Computed values

LiSc2O3 in Immm by r2SCAN => calculated band gap 0.00 eV
GaSi2As in R3m by r2SCAN => E_form -0.20 eV per atom
ZnNiYSi2 in I-4m2 by PBEsol => shear modulus μ 79 GPa, Young modulus 198 GPa
ZrPbSi2Se6 in P312 by HSE06 => calculated band gap 1.93 eV
(110)-oriented BeCa2H2F4 surface in I-42m by r2SCAN+rVV10 (remark: perhaps lowered by a distortion) => surface energy 0.40 J/m2
GaIn3Au2 in P-4m2 by r2SCAN => theoretical density 9.91 g/cm3, formation energy with respect to competing phases 22 meV atom⁻¹, cohesive energy of the solid 3.07 eV per atom, D(EF) 0.30 per eV per atom
W3TiO8 in P63mc by r2SCAN+U => net magnetization 0.00 Bohr magnetons per atom
Ga3In3As2P4 in I-42d by r2SCAN => net magnetization 0.00 Bohr magnetons per atom
LiK3Si4 in Pnma by r2SCAN => E_form -0.17 eV per atom
Ti9CrLi2N12 in Cmmm by r2SCAN => theoretical density 4.96 g/cm3, formation energy with respect to competing phases 20 meV atom⁻¹, cohesive energy of the solid 6.14 eV per atom, D(EF) 0.24 per eV per atom
tetragonal TlSe by r2SCAN+rVV10 => shear modulus μ 15 GPa, Young modulus 39 GPa
NbNOF6 in I213 by HSE06 => calculated smallest direct gap 5.47 eV